DFT results

| Compound | Space group | Functional | Result |
|---|---|---|---|
| Sn5STe4 | C2/m | HSE12 | calculated energy gap 0.22 eV |
| BeMg4S4Te | R3m | PBEsol | harmonic mean of the directional hole effective masses 0.406 mₑ |